* Mg on the Co site at the CSL interface between Si-terminated CoSi$_2$(111) and Ru(0001), 0.86 nm² of interface per solute atom, supercell with 7:13 surface cells, rotation angle 5.2°, in-plane strains in Ru of 2% and 2%: DFT (r2SCAN) (remark: this method missed its lab check; an idealized interface, with no sites tried inside the Ru; the conductor would break within itself first) change in Griffith work of interfacial separation per solute atom (Rice-Wang, negative if embrittling), solute on the ruthenium fracture surface -0.26 eV, ΔW$_{sep}$ (solute on the Ru fracture surface) -0.05 J/m^2